{"formula": "Lu2Pd2Sn", "sg": "P4/mbm", "xc": "GGA-PBEsol", "average volume per atom [Å3/atom]": 20.3}